With r²SCAN+U, we obtain for cobalt oxyhydroxide (No. 62) a volumetric specific heat at 298 K from r2SCAN+U harmonic phonons of 3.00 MJ/(m³·K).

With derived from harmonic phonons (r²SCAN+U, with PBEsol+U's Born charges), we obtain for CoMoO3(SeO3)·H2O (No. 2) a volumetric specific heat at 298 K from r2SCAN+U harmonic phonons of 2.44 MJ/(m³·K).